Simulation summary

Crystal & Space group & Functional & Result \\
\hline
Sb3AsS6 & P21/m & r2SCAN+rVV10 & electrons per atom (filled shells, Sb 5s) 1.9; band centre from the valence band top (filled shells, Sb 5s) -8.53 eV; electrons per atom (filled shells, Sb 5p) 2.4; electrons per atom (filled shells, As 4s) 1.9; band centre from the valence band top (filled shells, As 4s) -10.77 eV; electrons per atom (filled shells, As 4p) 2.6 \\
Dion–Jacobson RbSr2Ta3O10 & - & r2SCAN meta-GGA & electrons per atom (filled shells, Rb 4p) 6.0; band centre from the valence band top (filled shells, Rb 4p) -8.64 eV; electrons per atom (filled shells, Ta 5d) 2.4; band centre from the valence band top (filled shells, Ta 5d) -3.43 eV; electrons per atom (filled shells, O 2p) 5.0; band centre from the valence band top (filled shells, O 2p) -2.08 eV \\
CaRu3B2 & P6/mmm & r2SCAN meta-GGA & electrons per atom (filled shells, Ru 4d) 7.3; band centre from the Fermi level (filled shells, Ru 4d) -2.50 eV; electrons per atom (filled shells, B 2p) 2.4; band centre from the Fermi level (filled shells, B 2p) -3.76 eV \\
LaPtGe2 & Immm & r2SCAN meta-GGA & electrons per atom (filled shells, Ge 4s) 1.4; band centre from the Fermi level (filled shells, Ge 4s) -8.76 eV; electrons per atom (filled shells, Ge 4p) 2.7; band centre from the Fermi level (filled shells, Ge 4p) -3.22 eV \\
Ca8ZnGa2 & C2/m & r2SCAN meta-GGA & electrons per atom (filled shells, Zn 3d) 10; band centre from the Fermi level (filled shells, Zn 3d) -6.97 eV; electrons per atom (filled shells, Ga 4s) 1.7; band centre from the Fermi level (filled shells, Ga 4s) -5.71 eV; electrons per atom (filled shells, Ga 4p) 3.9; band centre from the Fermi level (filled shells, Ga 4p) -1.11 eV \\
CrIr5 & Cmmm & r2SCAN meta-GGA & electrons per atom (filled shells, Cr 3d) 5.0; band centre from the Fermi level (filled shells, Cr 3d) -2.48 eV; electrons per atom (filled shells, Ir 5d) 7.8; band centre from the Fermi level (filled shells, Ir 5d) -3.79 eV \\
Ba3Fe2PdO9 & P-3m1 & r2SCAN+U & electrons per atom (filled shells, Ba 5p) 5.9; band centre from the Fermi level (filled shells, Ba 5p) -9.97 eV; electrons per atom (filled shells, Fe 3d) 5.7; band centre from the Fermi level (filled shells, Fe 3d) -5.71 eV; electrons per atom (filled shells, Pd 4d) 7.8; band centre from the Fermi level (filled shells, Pd 4d) -3.86 eV \\
Sn3S2Cl2 & C2/m & r2SCAN+rVV10 & electrons per atom (filled shells, Sn 5s) 1.8; band centre from the valence band top (filled shells, Sn 5s) -5.73 eV; electrons per atom (filled shells, Sn 5p) 1.6; electrons per atom (filled shells, S 3p) 4.6; band centre from the valence band top (filled shells, S 3p) -3.27 eV; electrons per atom (filled shells, Cl 3p) 5.4 \\
C16H15N3S2 & P-1 & r2SCAN+rVV10 & electrons per atom (filled shells, C 2p) 2.8; band centre from the valence band top (filled shells, C 2p) -5.32 eV; electrons per atom (filled shells, H 1s) 0.7; band centre from the valence band top (filled shells, H 1s) -6.38 eV; electrons per atom (filled shells, N 2p) 3.4; band centre from the valence band top (filled shells, N 2p) -5.16 eV \\
Ba2Ag5In3 & Ibam & r2SCAN meta-GGA & electrons per atom (filled shells, Ba 5p) 6.0; band centre from the Fermi level (filled shells, Ba 5p) -13.99 eV; electrons per atom (filled shells, Ag 4d) 9.8; band centre from the Fermi level (filled shells, Ag 4d) -4.96 eV; electrons per atom (filled shells, In 5s) 1.5; band centre from the Fermi level (filled shells, In 5s) -5.51 eV \\
LiPb2YTe4 & P2/m & r2SCAN+rVV10 & electrons per atom (filled shells, Pb 6s) 2.0; band centre from the valence band top (filled shells, Pb 6s) -7.86 eV; electrons per atom (filled shells, Pb 6p) 1.7; electrons per atom (filled shells, Y 4d) 1.8; electrons per atom (filled shells, Te 5s) 1.7; band centre from the valence band top (filled shells, Te 5s) -11.04 eV \\
Ti4Mo2Si3C3 & C2/c & r2SCAN meta-GGA & electrons per atom (filled shells, Ti 3d) 2.9; band centre from the Fermi level (filled shells, Ti 3d) -2.87 eV; electrons per atom (filled shells, Mo 4d) 5.2; band centre from the Fermi level (filled shells, Mo 4d) -3.66 eV; electrons per atom (filled shells, Si 3p) 2.8; band centre from the Fermi level (filled shells, Si 3p) -3.75 eV \\